Computed values

## Pb(HF2)F3 in C2/c
r2SCAN+rVV10 results
H–F nearest-neighbor distance: 1.14 Å
Pb–F nearest-neighbor distance: 1.97 Å

## Zr$_{3}$GeO in Cmcm
r²SCAN results
bulk modulus K: 159 GPa